Calculated properties

Q: What does DFT-r2SCAN give for Fe₅Pt₄ (I4/mmm)?
A: The states at the Fermi level is 0.59 per eV per atom.

Q: What does DFT-r2SCAN give for Pt₂Au (P3̄m1)?
A: The bulk modulus is 229 GPa.

Task: estimate the DFT-r2SCAN result for Fr2NaAsO4 (P21/m).
Answer: distance to the next valence band 0.00 eV

Task: estimate the DFT-r2SCAN result for Ir₃ZnGa₂ (P4/mmm).
Answer: unscreened plasma energy of free electrons 5.91 eV, least unscreened plasma energy over polarisations 5.63 eV, lowest plasmon 20.03 eV, sunlight absorbed by an opaque piece 45 %, daylight through a 10 nm film 30 % and width of hyperbolic range 0.00 eV

Q: What does r²SCAN with spin–orbit coupling give for La(OH)₂F (P2₁/m)?
A: The valence spin splitting is 0.00 meV, the valence spin splitting coefficient α is 0.00 eV Å, the conduction spin splitting is 0.00 meV and the conduction spin splitting coefficient α is 0.00 eV Å.

Q: What does DFT-r2SCAN give for YCuW₂O₈ (P1̄)?
A: The distance to the next valence band is 0.58 eV.

Q: What does DFT-r2SCAN give for skutterudite PrRu₄As₁₂ (remark: 4f levels left out)?
A: The computed band gap is 0.0 eV.
In experiments on it, the band gap is 0 eV (filled skutterudite, a metal, no gap).

Q: What does DFT-r2SCAN give for CuAu₇Al₂ (I4/mmm)?
A: The volume is 18 Å³/atom.

Q: What does r²SCAN+U give for CaBiFe₂O₆ (I4mm)?
A: The mean Bader charge (Ca) is 1.65 e, the mean Bader charge (Bi) is 1.94 e, the mean Bader charge (Fe) is 1.93 e and the mean Bader charge (O) is -1.24 e.

Q: What does DFT-r2SCAN give for TaFe₂B₄ (Immm)?
A: The nearest neighbours (B–B) is 1.78 Å, the nearest neighbours (Fe–B) is 2.11 Å and the nearest neighbours (Ta–B) is 2.37 Å.

Task: estimate the DFT-r2SCAN result for InTa₇O₁₉ (P6̄c2).
Answer: shear modulus 46.8 GPa, Young's modulus 131 GPa, Poisson ratio 0.39, density 8.43 g/cm³, hydrostatic bulk modulus 206 GPa and universal anisotropy index 3.7

Q: What does DFT-r2SCAN give for HfNiPd₆ (P4/mmm)?
A: The net magnetic moment is 0.0 μB/atom.

Q: What does r²SCAN+U give for LaCoF₇ (P2₁/c)?
A: The computed band gap is 2.2 eV.

Task: estimate the r²SCAN+rVV10 shifted to the HSE06 gap result for NaSbBr₄ (C2).
Answer: refractive index at 589 nm (at 23° from a) 2.23, refractive index at 589 nm (along b) 2.25 and refractive index at 589 nm (at 33° from c) 2.35

Task: estimate the DFT-r2SCAN result for Ni₆CuAl₅ (Immm).
Answer: formation energy -0.6 eV/atom

Task: estimate the DFT-r2SCAN result for KMgCl3 (P4/mbm).
Answer: electrons per atom (filled shells, K 3p) 6.0, band centre from the valence band top (filled shells, K 3p) -11.38 eV, electrons per atom (filled shells, Cl 3p) 5.8 and band centre from the valence band top (filled shells, Cl 3p) -1.37 eV

Task: estimate the DFT-r2SCAN result for CaZn₁₁ (I4₁/amd).
Answer: width of hyperbolic range 0.00 eV and mean interband ε2 from 800 to 2500 nm 56

Task: estimate the DFT-r2SCAN result for NaSb2F7·H2O (P21/c).
Answer: electron mass (at 30° from a) 1.3 m_e, electron mass (along b) 3.0 m_e and electron mass (at 14° from [101]) 4.1 m_e

Q: What does r²SCAN+rVV10 give for Cs₂AgCuBr₄Cl₂ (I4/mmm)?
A: The volume is 29 Å³/atom.

Q: What does DFT-r2SCAN give for Sr₃Au₂Ga₉ (Immm)?
A: The width of hyperbolic range is 0.00 eV and the mean interband ε2 from 800 to 2500 nm is 48.

Task: estimate the DFT-r2SCAN result for Y₅Ir₂Zn (I4/mcm).
Answer: reflectance (450 nm) 55 %, reflectance (550 nm) 56 %, reflectance (633 nm) 59 % and reflectance (650 nm) 59 %

Q: What does DFT-r2SCAN give for La₃RhSn₂ (Pnma)?
A: The mean Bader basin volume (La) is 25.9 Å³, the mean Bader basin volume (Rh) is 25.8 Å³ and the mean Bader basin volume (Sn) is 38.5 Å³.

Task: estimate the DFT-r2SCAN result for Co3MnSe4 (P-43m).
Answer: volume 21 Å³/atom

Q: What does r²SCAN+rVV10 give for AgTe₂Se (R3m)?
A: The formation energy is 0.0 eV/atom.